DFT results

HfW<sub>2</sub>VN<sub>2</sub> in P4mm
functional: SevenNet-0 (machine-learned potential)
ΔH<sub>f</sub>: -0.70 eV/atom

NbWSSe<sub>3</sub> in P3m1, +1% (0001) biaxial strain
functional: DFT (r2SCAN)
computed band gap: 0.00 eV